Simulation summary

Calculations on a dilute Co solute in Zr4BN3 (space group Pm-3m) with r2SCAN (remark: it replaces B; with a chemical potential of -1.42 eV for the replaced atom) yield a heat of solution from its element of 1.59 eV.